DFT results

Compound; Symmetry; System; Functional; Remark; Result
ordered Ge0.25Si0.75; Pmma; (110) face, film thickness: 4.1 Å, termination: H; r²SCAN; -; ionization energy 5.91 eV
ordered LuAlGe0.5Si0.5; Imm2; (100) face, 7.9-Å-thick slab; GGA-PBE; -; density of states within about 0.2 eV of the Fermi level 0.433 states/eV per atom
ReW3S6Se2; Cm; -; GGA-PBE; doubtful; density of states within about 0.4 eV of the Fermi level 0.293 states/eV per atom
TiLaKO4; P4/nmm; (100) face, 5.7-Å-thick slab; r²SCAN; -; electron affinity 1.74 eV